* vacancy-ordered double perovskite cesium hexachlorotungstate(IV), (111) slab, 12.2 Å thick film: r²SCAN (remark: doubtful: it includes the strain energy of another functional's geometry) γ_surf 0.1 J/m^2
* Y2PF3 in Cmmm, orthorhombic, C_P center, 1 of 4 replaced: PET-OMat-S (machine-learned potential) substitutional energy 3.7 eV
* calcium ruthenium trioxide in Pnma, orthorhombic, (100) slab, 11.1 Å thick film: PBE (remark: doubtful: it includes the strain energy of another functional's geometry) γ_surf 1.3 J/m^2
* InAl2P2As in Imm2: r²SCAN average high-frequency dielectric constant 8.411, static refractive index n(0) averaged over directions 2.900